Calculated properties

## M-YTaO4(010) surface [No. 15]
r2SCAN meta-GGA results
ionization energy: 7.88 eV